DFT results

| Formula | Symmetry | Theory | Result |
|---|---|---|---|
| Sr2Au4InSn3 | P-4m2 | r2SCAN meta-GGA | EFG tensor eigenvalue V_zz for Sr 1.61 ×10²¹ V/m²; EFG asymmetry (Sr) 0.41; magnitude of e²qQ/h at the Sr site 11.9 MHz; highest-frequency Sr NQR line 1.95 MHz; EFG tensor eigenvalue V_zz for In -6.64 ×10²¹ V/m²; EFG asymmetry (In) 0.00 |
| Na2PuSnTe4 | No. 10 | r²SCAN+rVV10 | EFG tensor eigenvalue V_zz for Sn 1.90 ×10²¹ V/m²; EFG asymmetry (Sn) 0.13 |